rearranged amorphous Si3N4 with NH2 and NH, then modified by adding 3.4 HCl per nm², recoil ejection of NH3 from the surface, NH3 with 1 N-Si bond to the surface given 4.206 eV of translational energy straight out along the normal, its N starting 2.00 Å under the highest atom, single run in a 1.16 nm² cell at 0 K | r2SCAN molecular dynamics (remark: may be off, as the trajectory didn't conserve energy well; a learned potential made the glass) | z(125.02 fs) − z(0) for NH3 3.51 Å